DFT results

Task: estimate the PBEsol ΔSCF on r2SCAN geometries result for the silicon-vacancy pair (SiLa–VO) in A-La₂O₃ (charge +3, on the O site with 6 La at 2.73 Å and the O site with 4 La at 2.37 to 2.45 Å, atom: O with 1 Si at 1.66 Å and 3 La at 2.57 to 3.16 Å, 1.7 Å from the defect) (remark: such values missed their lab check).
Answer: O 1s BE shift referenced to the same crystallographic site in the pristine host 1.22 eV and ΔEB(O 1s) relative to the perfect-crystal O site average 1.34 eV

Q: What does r2SCAN on HSE06 geometries give for the boron-germanium pair (BC–GeSi) in 4H-SiC (P6₃mc, no. 186) (4H polytype, charge +1, spin 1, on the hexagonal site of Si and the quasi-cubic site of C, about C1 symmetry, nucleus: Si with 3 C at 1.87 to 1.89 Å and 1 B at 1.99 Å, 1.99 Å from the atom with the most spin) (remark: the ground state is unsure; the isotropic part lacks core polarization)?
A: The A_iso(²⁹Si) is 2.53 MHz and the anisotropic ²⁹Si hyperfine constant b (A∥ = a + 2b) is -7.57 MHz.

Task: estimate the PBEsol ΔSCF on HSE06+D3(BJ) geometries result for a W atom (bonded to 5 Se at 2.49 to 2.54 Å and 1 W at 3.09 Å; 2.5 Å from the defect's centre; 3.1 Å into the monolayer WSe2 from the other interface) at a Se vacancy (charge -1; spin moment 1 μB; 1.6 Å into the monolayer WSe2 from the interface) in a stack of HfO₂ (amorphous) on WSe₂ (monolayer) (remark: atoms' shifts narrowly missed their lab check; one small model of the interface).
Answer: initial-state contribution to the W 4f core-level shift relative to the same atom without the defect -0.62 eV and ΔEB^final(W 4f), screening term only, vs. the same atom without the defect -0.04 eV

Task: estimate the LAK on r2SCAN geometries result for a Ga atom (bonded to 4 O; 3.90 Å from the defect) at an O vacancy (charge +2; the missing O was bonded to 1 In, 1 Ga and 1 Zn; nearest metals Zn at 2.2 Å, In at 2.4 Å, Ga at 2.7 Å, Ga at 3.2 Å and Ga at 3.8 Å) in amorphous In-Ga-Zn oxide (In:Ga:Zn = 1:4:1) (remark: such values missed their lab check; a learned potential made the glass).
Answer: NQCC C_Q for Ga-71 -8.5 MHz

Q: What does rev-vdW-DF2 give for the reaction HfCl4(g) + 3 SiH3CH3(g) → HfSi(s) + 2 SiCl2(g) + 3 H2(g) + 3 CH4(g) (remark: this method missed its lab check, putting depositions too far uphill)?
A: The electronic energy of reaction is 2.60 eV, the Gibbs reaction energy at 200 °C, all gases at 1 bar each is 0.38 eV, the Gibbs reaction energy at 300 °C, all gases at 1 bar each is -0.07 eV and the Gibbs reaction energy at 400 °C, all gases at 1 bar each is -0.52 eV.

Task: estimate the rev-vdW-DF2 result for an ordered monolayer of the sulfonic acid C12H26O3S (R-SO3H → RSO3* + H*, R = dodecyl, H* on a surface anion) on bare GaN(10-10) (4.06 molecules per nm², 2 per cell) (remark: this kind of calculation missed its lab check; such changes were mostly too negative).
Answer: vacuum level shift ΔE_vac on coating, excluding band bending -0.10 eV

Task: estimate the rev-vdW-DF2//r2SCAN+rVV10 result for a rearranged form of fluorinated rutile TiO2(110), with terminal F and bridging F, after replacing 3.5 O per nm² by 2 F each (1.15 nm² cell) (remark: a rebuilt layer, which a real surface needn't reach; sensitive to the slab's thickness).
Answer: modification-induced vacuum level shift, measured against the potential deep inside the slab -0.10 eV

Task: estimate the HSE06 ΔSCF on r2SCAN geometries result for La on Zr's site next to a vacancy of O in HfZrO4 (Pc) (polar orthorhombic phase, Hf and Zr in alternate (001) planes, charge -1, on the O site with 2 Zr at 2.04 to 2.16 Å and 1 Hf at 2.13 Å, atom: O with 2 Hf at 2.09 to 2.21 Å, 1 Zr at 2.17 Å and 1 La at 2.48 Å, 2.5 Å from the defect) (remark: such values missed their lab check).
Answer: O 1s BE shift referenced to the same crystallographic site in the pristine host -0.54 eV and ΔEB(O 1s) relative to the perfect-crystal O site average -0.31 eV

Q: What does PBEsol on HSE06 geometries give for the calcium-niobium pair (CaHf–NbHf) in monoclinic HfO₂ (charge 0, spin 1/2, about C1 symmetry, nucleus: Hf with 7 O at 2.04 to 2.25 Å, 3.79 Å from the atom with the most spin) (remark: this charge is never the stable one; the isotropic part lacks core polarization)?
A: The Hf-177 isotropic HFCC is -4.27 MHz and the ¹⁷⁷Hf anisotropic hyperfine parameter b (A∥ = a + 2b) is 0.01 MHz.

Task: estimate the hybrid DFT (HSE06) result for interstitial H (charge 0; as H on metal; nearest metals Zn at 1.7 Å, Zn at 2.8 Å, Ga at 3.2 Å, Ga at 3.3 Å and Ga at 3.4 Å) in amorphous gallium-zinc oxide (2:1 Ga:Zn) (remark: not checked against measurements; a learned potential made the glass).
Answer: ½[ε(q+1/q) − ε(q/q−1)], positive if this form is never stable, counting only the hydride at -1 1.98 eV

Q: What does B3LYP-D4/C-PCM give for the intermediate in the aqueous cleavage of the Si-N bond of Si(NH2)3-NH2 (a cluster model of silicon nitride) by HF2⁻ (6 further explicit waters, etchant at 1 mol/L, associative path; at this point: adduct)?
A: The d(Si–N) for the bond to the leaving group is 2.013 Å, the internuclear separation R(Si–F) of the new bond is 1.724 Å and the angle subtended at the central atom by the added group and the leaving group is 179 °.

Task: estimate the DD-RSH-CAM result for substitutional lanthanum on the aluminum site (LaAl) in ordered In₀.₂₅Al₀.₇₅P (P-43m, no. 215) (chemically ordered alloy).
Answer: r_min(La–P), charge state q = +1 2.74 Å, lanthanum displacement from the lattice site in the +1 charge state 0.41 Å, r_min(La–P), charge state q = 0 2.76 Å and lanthanum displacement from the lattice site in the 0 charge state 0.07 Å

Q: What does RPBE give for Re/β-Mo₂N(001) (single adatom, clean surface) (remark: the same calculation in r2SCAN+rVV10 missed its lab check on barriers; the adatom is metastable, as it's lower once it enters or rearranges the surface; functionals disagree on its spin)?
A: The ΔE_hop, easy direction is 1.038 eV.

Task: estimate the DFT (r2SCAN) result for Ge on Y's site next to a vacancy of Y in cubic Y2O3 (Ia-3) (charge -2, on the Y site with 6 O at 2.28 Å and the Y site with 6 O at 2.25 to 2.33 Å) (remark: such values missed their lab check, which had only other elements).
Answer: initial-state ΔBE(Y 3d) vs. defect-free crystal (single atom at r = 2.8 Å from defect center) -0.16 eV, initial-state ΔBE(Y 3d) vs. defect-free crystal (single atom at r = 3.1 Å from defect center) -0.59 eV, initial-state ΔBE(Y 3d) vs. defect-free crystal (single atom at r = 4.4 Å from defect center) -0.96 eV, initial-state ΔBE(Y 3d) vs. defect-free crystal (single atom at r = 4.5 Å from defect center) -0.71 eV, initial-state ΔBE(Y 3d) vs. defect-free crystal (single atom at r = 4.7 Å from defect center) -0.81 eV and initial-state ΔBE(Y 3d) vs. defect-free crystal (single atom at r = 5.3 Å from defect center) -0.78 eV

Q: What does DFT (r2SCAN) give for an O vacancy capturing one H in amorphous In-W-O (In:W = 5:1) (charge -1, H coordinated by 2 In (1.81 Å, 2.39 Å), nearest-neighbour O of H at 2.48 Å) (remark: a learned potential made the glass; this method's wavenumbers just missed their lab check)?
A: The highest harmonic vibrational frequency of H is 1502 cm-1 and the net Bader charge of H is -0.45 e.

Q: What does PBEsol + Landauer transport give for Cl impurity at the hcp Ru (11-24)[1-100] symmetric tilt GB (dopant on Ru site, 1.55 dopant atoms/nm²) (remark: the same calculation in r2SCAN missed its lab check on pure metals' clean boundaries; may not be converged)?
A: The added area-specific resistance vs. the undoped boundary is 0.036 fΩ m², the ASR (area-specific resistance) is 0.777 fΩ m², the electron reflection coefficient R (mean) is 57.7 % and the Landauer conductance per unit area is 0.7422 ×10¹⁵ S/m².

Task: estimate the r2SCAN with half a core hole result for an O atom (of a hydroxyl; neighbours Ga at 1.88 Å (which has 4 O), Zn at 2.07 Å (5 O); H at 0.969 Å; 0.97 Å from the defect) at interstitial H (charge +1; as a hydroxyl; nearest metals Ga at 2.4 Å, Zn at 2.5 Å, Ga at 2.8 Å, Zn at 2.9 Å and Ga at 3.1 Å) in amorphous In-Ga-Zn-O (In:Ga:Zn = 3:2:1) (remark: such values missed their lab check; a learned potential made the glass).
Answer: chemical shift of the O K absorption edge onset vs. the same atom with the defect absent 1.59 eV and O K-edge XAS centroid shift vs. the same atom in the defect-free structure 0.82 eV

Q: What does PBE0-D3(BJ) on r2SCAN+rVV10 geometries give for the reaction Si-C + HCl → Si-Cl + H-C of one molecule with one Si-C bond in amorphous SiOCN network in which 11% of the atoms are hydrogen (simulation cell Si₄₀O₄₀N₁₈C₁₀H₁₄) (at one 1.98 Å bond picked for a low product, with the attacked Si bonded to 2 O, 1 N and 1 C, and the leaving C to 2 H and 2 Si at angles of 97°, 109° and 140° to the bond) (remark: the glass is a bond-switching model)?
A: The calculated band gap at Γ of the host cell before the molecule is added is 6.46 eV, the calculated zone-center band gap of the supercell with the intact molecule next to the reaction site is 6.48 eV, the calculated zone-center band gap of the transition-state supercell is 6.24 eV and the calculated HOMO–LUMO gap of the product cell at Γ is 6.56 eV.

Q: What does r2SCAN+rVV10 give for an O atom (bonded to C and Al, and to Si of the surface) of intact adsorbed AlMe2(OiPr) on adsorbate-free β-Si₃N₄(0001) (0.67 nm⁻² coverage) (remark: the surface is metastable, as it has a lower form; at best metastable, as a reacted form is lower)?
A: The bond distance R(O–C) is 1.49 Å, the bond distance R(O–Al) is 1.90 Å, the d(O–Si_surf) is 1.72 Å and the height along the surface normal, measured from the adsorbate-free slab's topmost heavy atom is 1.3 Å.

Task: estimate the PBE0-D3(BJ)//ωB97X-D3(BJ) result for the product complex for the gas-phase ligand-exchange reaction Ta(CH₃O)₅ + Si₂H₆ → TaH(CH₃O)₄ + CH₃OSiH₂SiH₃ (S = 0) (remark: not checked against measurements).
Answer: enthalpy minus the summed enthalpies of the isolated reactants, all at 298 K -0.1 kJ mol⁻¹

Q: What does hybrid DFT (HSE06) give for an O atom (bonded to 1 H at 0.97 Å and 2 Hf at 2.24 to 2.31 Å; bonded to the added H; 0.3 Å into the amorphous HfO2 from the interface) at an O vacancy with added 2 H (charge +4; 0.5 Å into the amorphous InGaZn4O7 from the interface) in a stack of amorphous HfO₂/amorphous InGaZn₄O₇ heterostructure (remark: one small model of the interface; includes a wider rearrangement of the stack; an unsure alignment; atoms move off their sites; the passivant doesn't stay bonded at the defect; the defect has rebonded away from its first site)?
A: The ground-state intrinsic atomic orbital (IAO) charge on the oxygen atom is -0.84 e.

Q: What does DD-PBE0 on HSE06 geometries give for a palladium substitutional (PdC) in cubic diamond (C) (-1 charge state, S = 3/2, nearly tetrahedral (Td) symmetry)?
A: The combined contribution of all carbon atoms to the net spin magnetisation is 2.15 electrons and the combined contribution of all palladium atoms to the net spin magnetisation is 0.85 electrons.

Task: estimate the r2SCAN ΔSCF on r2SCAN+rVV10 geometries result for a B atom (in B2H5; bonded to 3 H and B, and to 3 W of the surface) of the adsorbed product of the step B2H6 → H* + B2H5* (B2H6 dissociates at its B-H bond) on bare W(110) (coverage 0.88 per nm²) (remark: not checked against measurements; the product may have lower forms).
Answer: EB(B 1s) + Φ(adsorbate-free surface) − EB(B 1s, B bonded to 4 H and B in B₂H₆ gas) -2.26 eV, initial-state component of the B 1s binding-energy shift with respect to B bonded to 4 H and another B in the free B₂H₆ molecule (vacuum-referenced by adding the adsorbate-free surface's work function) 1.65 eV and screening contribution to the B 1s binding energy shift with respect to B bound to 4 H and B in gaseous B₂H₆ (adsorbate-free surface work function added) -3.91 eV

Task: estimate the ωB97X-D3(BJ) result for the gas-phase protolysis MgCp2 + N2H4 → Mg(NH2NH)Cp + CpH.
Answer: Mg-N distance (new bond, first product) 1.89 Å, Mayer bond order of the new Mg-N bond in the first product 1.02, Hirshfeld atomic charge of magnesium in product 1 0.53 e, length of the newly formed H–C bond in the second product 1.11 Å and Mayer bond order between the newly bonded H and C atoms in the second product 0.92

Task: estimate the DFT (r2SCAN) result for CdTe (F-43m) with P on 1.56% of the Te sites (2.3×10²⁰ cm⁻³) (periodic array of neutral dopants, at the undoped r2SCAN+rVV10 lattice, no spin-orbit coupling) (remark: not checked against measurements).
Answer: doped-to-undoped band velocity ratio at the Fermi surface, corrected for supercell band folding 0.96, fraction of spectral weight remaining in the unfolded band at the Fermi surface (FS) 94 %, P-projected weight of the band at EF 3.3 % and percentage contribution of the replaced atom to the undoped band at the Fermi level 1.3 %

Task: estimate the DFT (r2SCAN) result for GaAs (F-43m) with Hg on 1.56% of the Ga sites (3.4×10²⁰ cm⁻³) (periodic array of neutral dopants, at the undoped r2SCAN lattice, no spin-orbit coupling) (remark: not checked against measurements).
Answer: energy separation of the L valley from the lowest conduction band minimum in the undoped crystal 0.410 eV and shift of the L-point conduction band valley relative to EC after doping 0.004 eV

Task: estimate the DFT (r2SCAN) result for a Zn atom (with a share of the trapped electrons; neighbours O at 1.92, 2.01 and 2.16 Å; nearest metal Zn at 2.43 Å; 1.52 Å from the defect) at an O vacancy (charge 0; the missing O was bonded to 1 Ga and 3 Zn; nearest metals Zn at 1.5 Å, Ga at 2.2 Å, Zn at 2.4 Å, Zn at 2.6 Å and Ga at 3.1 Å) in amorphous In-Ga-Zn-O (In:Ga:Zn = 1:3:6) (remark: such values missed their lab check; a learned potential made the glass; it may ionize in a larger cell).
Answer: nuclear quadrupole coupling constant C_Q of ⁶⁷Zn 30.7 MHz and ηQ 0.46

Q: What does RPBE//rev-vdW-DF2 give for Zr(CH3C(CH2)CH3)Br3 adsorbed on Al-terminated D023-ZrAl3(110) (remark: the same calculation in rev-vdW-DF2 missed its lab check)?
A: The formation energy (reference phases: Zr(s), HBr(g), CH₄(g), H₂(g)) is -1.39 eV.

Task: estimate the PBE0-D3(BJ)//ωB97X-D3(BJ) result for the gas-phase protolysis Mo((CH3)3CN)2(N(CH3)2)2 + N2H4 → Mo((CH3)3CN)2(N(CH3)2)(NH2NH) + HN(CH3)2 (remark: the same calculation in ωB97M-V missed its lab check on activation energies).
Answer: activation enthalpy at 298 K relative to the separated reactants on the singlet surface 32.5 kJ mol⁻¹

Task: estimate the DD-r2SCAN result for interstitial N in bixbyite In2O3 (Ia-3) (net spin 1 μB at charge +2 and 2 μB at charge +1) (remark: one vibration describes it poorly; such values missed their lab check).
Answer: accepting-mode phonon energy ħΩ for charge state +2, along the +2/+1 configuration coordinate 75 meV and accepting-mode phonon energy ħΩ for charge state +1, along the +2/+1 configuration coordinate 55 meV

Q: What does r2SCAN on r2SCAN+rVV10 geometries give for γ-InSe (R3m) with Zn on 2% of the In sites (3.4×10²⁰ cm⁻³) (bulk layered crystal, periodic array of neutral dopants, site beside 3 Se and 1 In (in its layer's lower half, along z), at the undoped r2SCAN+rVV10 lattice, site symmetry 3m, no spin-orbit coupling) (remark: the same calculation in HSE06 missed its lab check; another form is close in energy, and other methods may prefer it)?
A: The absorption-edge blueshift is 0.414 eV, the optical m* for p-type carriers is 0.499 m_0 and the unscreened plasma energy ħω_p is 0.969 eV.

Q: What does ωB97M-V//r2SCAN+rVV10 give for Si2H6 adsorbed on hydroxylated wurtzite ZnO(0001), with 5.6 bridging OH per nm² (coverage 0.92 per nm², intact) (remark: not checked against measurements; the slab has an unscreened polarization field; at best metastable, as a reacted form is lower in r2SCAN+rVV10; a bond of the surface opens)?
A: The adsorption energy, negative when adsorption is favourable is -0.72 eV.